DFT results

[TPSS] BaAlGe (P-6m2): density of electronic states g(E) within roughly 0.4 eV on either side of the Fermi level = 0.519 states/eV per atom
[PBEsol] MgZnO2 (Cm): cell length a = 11.71 Å, length of lattice vector b = 3.269 Å, c = 7.656 Å
[SCAN] PdLi2H4 (#139): electron band mass = 0.36 m0
[revPBE+D3(BJ)] AlInSb2 (110) surface (#122), thickness t = 9.0 Å: E_vac − E_VBM = 4.5 eV
[LDA] Ga3Al2Sb5 (R3m), (11-20) surface, 6.6 Å film (remark: doubtful: it includes the strain energy of another functional's geometry): γ_surf = 0.7 J/m²
[PBE] Sn2Ni3 (001) surface (#62), thickness t = 8.2 Å: calculated band gap E_g = 0.0 eV
[PBE] fluorite-type nickel disilicide (110) surface, thickness t = 5.8 Å: γ_surf = 1.3 J/m²
[GFN1-xTB (tight binding)] Sn3Si2Ge11 (#6): maximum zone-centre vibrational frequency of the computational cell = 363.3 1/cm, mixing enthalpy with respect to Pm Sn5Ge11 and Pm Si5Ge11 = 7.767 meV atom⁻¹